Calculated properties

We ran PBEsol on O6Pb2SnTi (space group P4/mmm, tetragonal) (remark: doubtful) and found that its CBM effective mass is 0.70 m_e.